Computed values

DFT-r2SCAN gives an O atom (bonded to 2 In and 2 Ga; 3.15 Å from the defect) at interstitial H (charge -1; as a hydroxyl; nearest metals Zn at 2.6 Å, In at 2.6 Å, In at 2.7 Å, Ga at 3.0 Å and In at 3.4 Å) in amorphous InGaZnO4 (cooled at 270 K/ps) (remark: not checked against measurements; a learned potential made the glass; metals trap two of the electrons, and in HSE06 such forms are almost never as stable as charge +1; without the cell's charged background, about 0.2 eV higher per unit of positive charge; with the core hole its sign may differ) an O 1s binding energy shift without final-state effects, relative to the O average in the defect-free film of 0.40 eV and an initial-state O 1s core-level binding energy shift relative to the same atom in the defect-free structure of -0.05 eV.